DFT results

formula & symmetry & theory & E_f [eV atom⁻¹] \\
\hline
Cs3Ir6Ge5Si & Imm2 & r2SCAN meta-GGA & -0.35 \\